{"compound": "theta-tantalum nitride", "system": "H on the N site, 12.5% H doping", "method": "MS1", "average DOS within approximately ±0.4 eV of the Fermi level [states/eV per atom]": 0.314}
{"compound": "LiAg2PSe4", "space_group": "I-42m, no. 121", "method": "r²SCAN+D4", "volume per atom [Å³ per atom]": 24}
{"compound": "InSiS3", "system": "sheet", "method": "HSE06 hybrid DFT", "electron affinity χ [eV]": 4.3}
{"compound": "Sr2Pt3AuGe4", "space_group": "P-4m2, no. 115", "method": "HISS", "average DOS within approximately ±0.4 eV of the Fermi level [states/eV per atom]": 0.322}
{"compound": "Mg2Zn5O7", "space_group": "Cm, no. 8", "system": "neutral O monovacancy (site 4 of 7), 28-site supercell", "method": "HSE06 hybrid DFT", "calculated max. energy gap near EF [eV]": 2.787, "calculated energy gap between occupied and unoccupied states [eV]": 2.787}
{"compound": "Bi3AsTe3(010) slab", "space_group": "P2_1/m, no. 11", "system": "8.6 Å slab", "method": "DFT (PBEsol)", "ionization energy [eV]": 4.7}
{"compound": "Sr3Mn2O7", "space_group": "I4/mmm", "method": "TPSSh", "remark": "not the ground state", "calculated max. energy gap near EF [eV]": 0.582, "calculated energy gap between occupied and unoccupied states [eV]": 0.582, "highest spin moment of any atom [μB]": 2.674}
{"compound": "Sn2S3Te", "space_group": "P3m1", "method": "HSE06+D3(BJ)", "average DOS within approximately ±0.4 eV of the Fermi level [states/eV per atom]": 0.141}